Simulation summary

When Rh at the Zn position in wurtzite ZnO (minimum-energy configuration at every charge state) is calculated with HSE06 (remark: not checked against measurements), the ε(2+/+) − E_v is 0.75 eV, the pressure coefficient of the energy separation from the VBM up to the (+2/+1) level is -12 meV/GPa and the linear pressure coefficient of E_CBM − ε(+2/+1) is 29 meV/GPa. We ran HSE06 on Mg on Al's site next to Mg on Al's site in alpha-Al2O3 (R-3c) (in its lowest form at each charge) (remark: not checked against measurements) and found that its Ω_rel for q = -1 with E_F at the valence-band maximum is 10.0 Å3 and its Ω_rel for q = -1 with E_F at the conduction-band minimum is 1.8 Å3. When a Zn vacancy adjacent to Al at the Zn position in zinc-blende ZnSe (minimum-energy configuration at every charge state) is calculated with DD-r2SCAN (remark: not checked against measurements), the ε(0/-) − E_v is 0.53 eV, the pressure coefficient of the energy separation from the VBM up to the (0/-1) level is -23 meV/GPa and the linear pressure coefficient of E_CBM − ε(0/-1) is 93 meV/GPa. We ran DD-r2SCAN on S at the N position adjacent to Fe at the Ga position in hexagonal GaN (minimum-energy configuration at every charge state) (remark: not checked against measurements) and found that its lowest principal value of the force dipole tensor at defect charge q = 0 (positive when it dilates the crystal) is 16.4 eV, its second-largest principal component of the elastic dipole tensor for charge state 0 (positive if the defect expands the lattice) is 18.3 eV and its elastic dipole tensor, max. principal value (q = 0, > 0 for expansion) is 19.6 eV. We ran B3LYP-D4/C-PCM with 12 explicit outer waters on aqueous [Mo(C2H4NO2)(H2O)4]²⁺ (octahedral, quartet, ligand bound by 1 amine N and 1 carboxyl O; ligand, in any protonation state: glycinate) and found that its average Mo–O bond distance for coordinated carboxy groups is 2.081 angstrom, its Mo–N(ligand amine) distance (mean) is 2.190 angstrom, its Mo–water bond distance (avg.) is 2.159 angstrom, its number of hydrogen bonds donated to outer-sphere water molecules is 10 and its number of solute–outer water hydrogen bonds with the solute as acceptor is 3. We ran r2SCAN+rVV10//rev-vdW-DF2 on SiH₂CH₃ adsorbed on Cl-precovered (9.2 nm⁻²) Si-terminated TaSi₂(101̄2) (1.53 nm² surface supercell) (remark: the same calculation in rev-vdW-DF2 missed its lab check on clean surfaces; the surface itself rearranges; the layer rearranges into a higher form than its reference, and a lower one may exist; an adsorbed state may be short-lived; the layer has a lower arrangement that the search missed; may include a further rebuilding of the surface; the layer is metastable) and found that its formation energy taking CH₄(g), SiH₄(g) and H₂(g) as reference states is 0.79 eV and its weakening of adsorption relative to the clean surface (positive if weaker) is 1.69 eV. We ran ωB97M-V//r2SCAN+rVV10 on the etch reaction MgF2(s) + NH3(g) → MgF(NH2)(g) + HF(g) of bulk MgF2 (P42/mnm) (remark: only r2SCAN+rVV10 has a lab check's verdict) and found that its total reaction energy per atom removed is 5.45 eV. We ran HSE06 on r2SCAN geometries on an O atom (bonded to 3 Ga; 3.53 Å from the defect) at an O vacancy (charge +2; the missing O was bonded to 3 Ga; nearest metals Ga at 1.9 Å, Ga at 2.2 Å, Ga at 2.3 Å, Ga at 3.0 Å and Ga at 3.5 Å) in Ga-Zn-O in the amorphous phase (Ga:Zn at. ratio 5:1) (remark: such values missed their lab check; a learned potential made the glass) and found that its oxygen-17 quadrupolar coupling C_Q is 4.00 MHz.